DFT results

At the transition-state theory on r²SCAN+rVV10 level, the reaction Ta(NtBu)(NMe2)3 → C10H26N4Ta* + H* (by C-H scission; Ta(NtBu)(NMe2)3 = (tert-butylimido)tris(dimethylamido)tantalum) at a full inhibitor layer of butanethiol (bound by BuSH → C4H9S* + ½ H2; 6.1 per nm²), less one molecule per cell, on bare Cu(111) slab (1.48 nm² supercell, gas pressure 10 Pa) (remark: not checked against measurements; a surface atom is drawn up, over an unknown barrier; an unconfirmed saddle; its electronic state is in doubt; with estimated vibrations) shows an activation energy for reaction out of the adsorbed state from the Arrhenius equation at 250 °C of 2.90 eV, a lg(A/s⁻¹) for the forward reaction of the adsorbed reactant, T = 250 °C of 11.1, a log10 of the surface reaction rate constant relative to the adsorbed state, k in s⁻¹, T = 250 °C of -16.8 and a lg of the reactive collision probability at the surface at 250 °C of -31.3.
At the rev-vdW-DF2//r²SCAN+rVV10 level, the reaction C3H7O* + H2O → iPrOH + OH* at a full inhibitor layer of isopropanol (bound by iPrOH → C3H7O* + ½ H2; 3.8 per nm²) on bare Ru(0001) slab (1.57 nm² periodic slab model) (remark: r2SCAN+rVV10 missed its lab check on layers' densities and losses; a structure isn't fully relaxed) shows an energy of the adsorbed products relative to the separated reactants of -0.14 eV, an overall energy change of reaction from isolated reactants to isolated products of 0.51 eV and a desorption energy of the gaseous by-product of 0.65 eV.
According to transition-state theory on r²SCAN+rVV10, the reaction Mo(PhEt)(PhEt·H)* + H2 → MoH(PhEt)* + PhEt·H2 on Mo(PhEt)2-exposed amorphous SiO2 (4.1 OH·nm⁻²) carrying O-Mo(PhEt)(PhEt·H)* from reaction with O-H* (1.45 nm² supercell, gas pressure 10 Pa) (remark: not checked against measurements; a lower path may exist; one patch of a glass that a learned potential made; the precursor's own reaction is doubtful; the slab has a lower form) has a log10 of the site-normalized net reaction rate in s⁻¹ at 150 °C, with competing channels neglected of -13.1.
At the transition-state theory on rev-vdW-DF2//r²SCAN+rVV10 level, bis(acetylacetonato)dicarbonylruthenium adsorbed on a full inhibitor layer of aniline (bound by aniline → C6H6N* + ½ H2; 4.5 per nm²), less one molecule per cell, on bare TiN(100) (1.78 nm² cell) (remark: not checked against measurements; with estimated vibrations) shows a 150 °C rate constant for desorption as the intact molecule, as log10(k/s⁻¹) of 12.5.
At the transition-state theory on HSE06-D3(BJ)//r²SCAN+rVV10 level, the reaction C5H13O3Si* + H2 → C5H14O3Si + H* at a full inhibitor layer of trimethoxy(propyl)silane (bound by Si(nPr)(OMe)3 + H* → SiC5H13O2* + CH4O; 2.0 per nm²) on a-WO3 with 4.1 OH/nm² (W native oxide model) (1.46 nm² supercell, gas pressure 10 Pa) (remark: r2SCAN+rVV10 missed its lab check on layers' densities and losses; one patch of a glass that a learned potential made; the adsorbed and transition states count from slightly different forms of the surface; the reference surface relaxed to a lower form) shows an activation energy for reaction out of the adsorbed state from the Arrhenius equation at 250 °C of 2.05 eV and a log10 of the surface reaction rate constant relative to the adsorbed state, k in s⁻¹, T = 250 °C of -9.7.
According to r²SCAN+rVV10, the reaction O-H* + hexyne → O-(hexyne·H)* (hexyne = 3-hexyne) on disordered RuO2 layer on Ru(0001), with 3.8 OH per nm² (a model of ruthenium's native oxide) (1.57 nm² cell) (remark: not checked against measurements; a structure isn't fully relaxed; one patch of a glass that a learned potential made; other bonds change too) has an energy of the adsorbed products relative to the separated reactants of -1.78 eV.
At the ωB97M-V//r²SCAN+rVV10 level, tetrakis(dimethylamido)hafnium adsorbed on a full inhibitor layer of aniline (bound by aniline → C6H6N* + H*; 1.7 per nm²) on bare amorphous HfO2 surface (1.19 nm² periodic slab model) (remark: not checked against measurements; one patch of a glass that a learned potential made) shows an adsorption energy for molecular (undissociated) adsorption, negative if favourable of -1.96 eV.
According to r²SCAN+rVV10, the reaction O-H* + MoO2Cl2 → O-MoO2Cl* + HCl at a full inhibitor layer of aniline (bound by aniline + OH* → C6H6N* + H2O; 3.6 per nm²), less one molecule per cell, on OH-covered wurtzite CoO(0001) (5.7 bridging OH/nm²) as a model for the native oxide on Co (1.40 nm² periodic slab model) (remark: the reference layer relaxed to a lower form) has a Bader charge of the reacting O atom at the transition state of -1.18 e, a Bader charge of the reacting H atom at the transition state of 0.57 e, a Bader charge of the reacting Mo atom at the transition state of 2.52 e and a Bader charge of the reacting Cl atom at the transition state of -0.69 e.
At the transition-state theory on rev-vdW-DF2//r²SCAN+rVV10 level, the reaction MoCp2H2 → MoH(C5H5)2* + H* (MoCp2H2 = bis(cyclopentadienyl)dihydridomolybdenum) at a full inhibitor layer of butanethiol (bound by BuSH → C4H9S* + ½ H2; 6.1 per nm²) on bare W(110) slab (1.48 nm² supercell, gas pressure 10 Pa) (remark: not checked against measurements; from a constrained structure, not a true saddle; other bonds change too; the inhibitors move aside, over an unknown barrier; with estimated vibrations) shows a log10 of the surface reaction rate constant relative to the adsorbed state, k in s⁻¹, T = 250 °C of -57.7.
At the rev-vdW-DF2//r²SCAN+rVV10 level, MoOCl4 adsorbed on Si0.5Ge0.5(100), with OH on each dimer's Si and H on its Ge, on alternate sides of the row (1.22 nm² cell) (remark: not checked against measurements; an electron probably moves on adsorption; one random arrangement of the alloy) shows an adsorption energy for molecular (undissociated) adsorption, negative if favourable of -1.57 eV.
At the transition-state theory on optB88-vdW//r²SCAN+rVV10 level, Mo(CO)6 adsorbed on a full inhibitor layer of diethyl sulfide (bound by Et2S → C2H5S* + C2H5*; 2.6 per nm²), less one molecule per cell, on bare Mo(110) slab (1.54 nm² supercell, gas pressure 10 Pa) (remark: not checked against measurements; the adsorbed molecule has taken so much charge that it has all but reacted; the inhibitors move aside, over an unknown barrier; the reference layer relaxed to a lower form; with estimated vibrations) shows a log10 θ_mol,eq (fractional, non-reactive) at 250 °C of 0.0.
At the transition-state theory on rev-vdW-DF2//r²SCAN+rVV10 level, MoO2Cl2 adsorbed on a full inhibitor layer of butanethiol (bound by BuSH → C4H9S* + ½ H2; 5.7 per nm²), less one molecule per cell, on bare Ir(111) (1.59 nm² cell, gas at 10 Pa) (remark: not checked against measurements; the adsorbed precursor is ionized, so this holds only at about one per cell; with estimated vibrations) shows a log10 θ_mol,eq (fractional, non-reactive) at 400 °C of -7.3.
At the transition-state theory on optB88-vdW//r²SCAN+rVV10 level, tetrakis(dimethylamido)hafnium adsorbed on a full inhibitor layer of pyridine (bound by pyridine → C5H4N* + ½ H2; 4.2 per nm²), less one molecule per cell, on bare Pt(111) slab (1.67 nm² supercell, gas pressure 10 Pa) (remark: not checked against measurements; with estimated vibrations) shows a log10 θ_mol,eq (fractional, non-reactive) at 250 °C of -5.8.
At the transition-state theory on optB88-vdW//r²SCAN+rVV10 level, MoCl5 adsorbed on θ-TaN(0001) with 1 ML NH on the next-layer N sites (0.89 nm² supercell, gas pressure 10 Pa) (remark: not checked against measurements; crowded by its periodic images; includes a change of the surface's moments; its electronic state is in doubt; the adsorbed molecule is an ion) shows a log10 θ_mol,eq (fractional, non-reactive) at 250 °C of 0.0.
According to transition-state theory on r²SCAN+rVV10, the reaction MoH2(PhEt)* + H2 → MoH3(PhEt·H)* on Si(100)-(2×1), with one H on each dimer atom, carrying the product of Mo(PhEt)2 → Mo(PhEt)* + PhEt (with further changes of bonds) (1.18 nm² supercell, gas pressure 10 Pa) (remark: not checked against measurements; a lower path may exist; the precursor's own reaction is doubtful) has an activation energy for reaction out of the adsorbed state from the Arrhenius equation at 250 °C of 1.48 eV, a lg(A/s⁻¹) for the forward reaction of the adsorbed reactant, T = 250 °C of 10.5, a log10 of the surface reaction rate constant relative to the adsorbed state, k in s⁻¹, T = 250 °C of -3.7, a log10 of the reverse rate constant in s⁻¹ at 250 °C of 3.7 and a log10 of the site-normalized forward reaction rate in s⁻¹ at 250 °C, treating the reaction as irreversible of -12.0.
According to transition-state theory on r²SCAN+rVV10, H2O adsorbed on a full inhibitor layer of ethanol (bound by EtOH → C2H5O* + ½ H2; 5.4 per nm²) on bare Co(0001) slab (1.47 nm² supercell, gas pressure 10 Pa) (remark: this method missed its lab check on layers' densities and losses; includes a rearrangement of the surface) has a log10 θ_mol,eq (fractional, non-reactive) at 250 °C of -12.7.
According to transition-state theory on optB88-vdW//r²SCAN+rVV10, tris(acetylacetonato)ruthenium adsorbed on bare C54-TiSi2(001) (1.57 nm² cell, gas at 10 Pa) (remark: not checked against measurements; crowded by its periodic images; the adsorbed molecule has a nearly broken bond; the slab has a lower form) has a log10 θ_mol,eq (fractional, non-reactive) at 250 °C of 0.0.
At the transition-state theory on optB88-vdW//r²SCAN+rVV10 level, tricarbonyl(2,3-dimethylbutadiene)ruthenium adsorbed on bare (110) face of NiAl (0.92 nm² supercell, gas pressure 10 Pa) (remark: not checked against measurements; the adsorbed molecule has a nearly broken bond) shows a log10 θ_mol,eq (fractional, non-reactive) at 250 °C of -5.0.
According to r²SCAN+rVV10, the reaction [C6H5N]H* + Ru(EtCp)2 → [C6H5N]Ru(EtCp)* + EtCpH (Ru(EtCp)2 = bis(ethylcyclopentadienyl)ruthenium) at a full inhibitor layer of aniline (bound by aniline → C6H6N* + H*; 2.7 per nm²), less one molecule per cell, on bare amorphous Al2O3 (1.11 nm² cell) (remark: not checked against measurements; crowded by its periodic images; one patch of a glass that a learned potential made) has an activation energy from the adsorbed state of 3.75 eV.